First-principles data

| Crystal | Space group | Theory | Refractive index n (r2SCAN) | Birefringence calculated with r²SCAN | measured |
|---|---|---|---|---|---|
| Be2ScF7 | #12 | r2SCAN, on the structure from r2SCAN, of the electrons alone | 1.299 | 0.034 | - |
| NaCoS2 | #166 | r2SCAN, on the structure from r2SCAN, of the electrons alone, at long wavelengths | 3.124 | 1.112 | - |
| CsCuS | #63 | r2SCAN, on the structure from r2SCAN+rVV10, of the electrons alone | 2.002 | 0.547 | - |
| cubic GaP | - | r2SCAN, on the structure from r2SCAN, of the electrons alone, at long wavelengths | 3.060 | 0.000 | refractive index 3.31 (typical value) |